Calculated properties

Crystal & Space group & Case & Theory & Remark & Result \\
\hline
atomic Cl adsorbed on α-cristobalite SiO2(101) with 4.9 Si-CH3 per nm² & - & coverage 0.61 per nm², reacted: on 1 Si, CH3 came loose from the slab, and in the surface 1 Si-C bond opened & HSE06-D3//r²SCAN+rVV10 & not checked against measurements; other products may be lower & reactive adsorption energy from the gas (negative if exothermic) -1.08 eV \\
monoclinic HfO2 & P21/c & vacancy of O, on the O site with 3 Hf neighbours at a mean 2.08 Å, net spin 1 μB at charge +1 and 0 μB at charge 0, in a metastable form at charge 0 & DFT-HSE06 & such values missed their lab check & emission width at 0 K (electron capture at charge +1) 0.46 eV \\
a-InGaZnO4 (cooled at 3 K/ps) with interstitial O & - & at a site where it rests at charge 0 as a peroxide ion, with O bonded to Ga at 2.06 Å, In at 2.37 Å, In at 2.44 Å, and O bonded to Ga at 1.86 Å, In at 2.44 Å, Fermi level at the conduction band minimum, against ½O2 & DFT-HSE06 & a learned potential made the glass; not checked against measurements, and a related check on crystals missed; a single hole may be bound too weakly; one site in one model & formation energy (charge -1) 0.39 eV \\
Si & - & C at an interstitial site, minimum-energy configuration at every charge state & DFT-HSE06 & a charge isn't stable at this strain & transition level above the valence band top at +2% biaxial strain in the (001) plane in the most favourable orientation (0/-1) 0.882 eV \\
adsorbate-free Rh(111) & - & reaction TiCl3* → TiCl2* + Cl* (further dissociation; following TiCl4 → TiCl3* + Cl*; the grafted Ti is bonded to three Rh of the surface), 0.99 nm² slab cell & RPBE//r²SCAN+rVV10 & not checked against measurements; its electronic state is in doubt; r2SCAN+rVV10's magnetism here may be an artefact & activation barrier 0.44 eV; reverse barrier -0.03 eV \\
interstitial hydrogen in amorphous indium gallium zinc oxide (In:Ga:Zn = 2:1:2) & - & site average, O bonded to 1×Ga + 3×Zn & DFT-r2SCAN & a learned potential made the glass; not checked against measurements & energy relative to the average O site (charge +1) 0.04 eV \\
Ti(NH)I3(ad) → Ti(HI)NI2(ad) on TiN(100) (N/Ti-terminated) & - & - & harmonic transition-state theory on r²SCAN+rVV10//rev-vdW-DF2 & the same calculation in rev-vdW-DF2 missed its lab check on barriers; a bond is so stretched that an adsorbate may be little more than its pieces & log10 of the backward rate constant in s⁻¹ (300 °C) 10.7 \\
gaseous Hf(NMe2)3(NEtMe)⁻ & - & doublet, anion of: tris(dimethylamido)(ethylmethylamido)hafnium & ωB97X-D3(BJ) & the ion is at best metastable & highest Hirshfeld spin population on one dimethylamido ligand 0.12; Hirshfeld spin population on the ethylmethylamido ligand 0.05 \\
O vacancy holding two H in amorphous Ga-Zn oxide (Ga:Zn = 5:1) & - & site-averaged & DD-PBE0 & a learned potential made the glass; not checked against measurements & lowest single-hop barrier (charge 0, H moves among the metals) 0.91 eV; lowest single-hop barrier (charge 0, from two H on metals to one H on metal and a hydroxyl) 1.54 eV; lowest single-hop barrier (charge 0, from two H on metals to H2) 1.55 eV \\
10-cation-layer free-standing (11-20) slab of hexagonal wurtzite AlN (P63mc) & - & εxx = εyy = -2%, clean slab & r²SCAN on r²SCAN+rVV10 geometries & not checked against measurements & surface energy (mean of both faces, relative to the equally strained crystal) 2.66 J/m²; energy relative to the bulk wurtzite (P63mc) phase without strain 451.0 meV per cation; energy of the equally strained crystal that it was cut from relative to the bulk wurtzite (P63mc) phase without strain 24.7 meV per cation; magnitude of the difference between its faces' vacuum levels 0.00 eV \\
bare Cu(111) & - & full inhibitor layer of 1-hexyne (bound by BuCCH → C6H9* + ½ H2), 1.48 nm² cell, 6.1 molecules per nm² & RPBE//r²SCAN+rVV10 & r2SCAN+rVV10 missed its lab check on layers' densities and losses & mean reaction energy per molecule 0.36 eV; reaction energy of putting back the most weakly held molecule 0.52 eV \\
MoP & P-6m2 & slip by 1/3[2-1-10] on (01-11) & DFT-r2SCAN & not checked against measurements & unstable stacking fault energy (also relaxed sideways) 2047 mJ/m²; fraction of the slip at the energy's maximum (also relaxed sideways) 0.52 \\
cubic Mo & Im-3m & substitutional Sc on the Mo site at the 1/2⟨111⟩ screw dislocation, Burgers vector b = 1/2⟨111⟩, ξ = ⟨111⟩, linear defect density of 1 per 8.1 Å & DFT-PBEsol & - & distance from Sc to its nearest atom (in the bulk) 2.76 Å; Löwdin charge of Sc (in the bulk) 0.14 e \\
the gas-phase dissociative ionization e⁻ + RuMe(CO)2 → Ru(CO)2 + CH3⁺ + 2 e⁻ & - & - & PBE0-D3(BJ)//ωB97X-D3(BJ) & not checked against measurements & thermochemical threshold energy at 0 K 12.23 eV \\
the reaction HCOOH* → CHOH* + O* on Ru(0001) precovered with 1.9 (EtCp) per nm² & - & 1.59 nm² cell & optB88-vdW//rev-vdW-DF2 & the same calculation in rev-vdW-DF2 missed its lab check on clean surfaces' barriers & activation barrier from the adsorbed reactant 0.77 eV \\
the reaction cyclo[CH(SiCl3)CHCHCHCH]* → cyclo[CH(SiCl2)CHCHCHCH]* + Cl* on Si-terminated TiSi(210) (axes b < c < a) & - & - & harmonic transition-state theory on RPBE//rev-vdW-DF2 & - & log10 of the backward rate constant in s⁻¹ (300 °C, per site at unit coverages) -9.5; log10 of the reaction probability per collision from the gas (300 °C) -20.3 \\
amorphous Si3N4 with 4.3 NH2 and 4.3 NH per nm² & - & reaction NH2* + EtSH → SEt* + NH3 (EtSH = ethanethiol), 1.16 nm² cell, gas at 10 Pa & transition-state theory on HSE06-D3(BJ)//r²SCAN+rVV10 & r2SCAN+rVV10 missed its lab check on sticking probabilities; its edge-sharing tetrahedra may be unusually reactive; one patch of a glass that a learned potential made; the slab has a lower form & log10 of the net rate per site in s⁻¹, ignoring competing reactions (150 °C) -5.9; log10 of the net rate per site in s⁻¹, ignoring competing reactions (250 °C) -4.8; log10 of the net rate per site in s⁻¹, ignoring competing reactions (350 °C) -4.1; log10 of the net rate per site in s⁻¹, ignoring competing reactions (450 °C) -3.6 \\
wz-GaN:Li,Ti with 2.08% Li and 4.17% Ti as percentages of all cation sites & - & fully relaxed Ga45Ti2LiN48 supercell, one special quasi-random structure & r²SCAN+rVV10 & not checked against measurements & electromechanical coupling kt² 1.8 % \\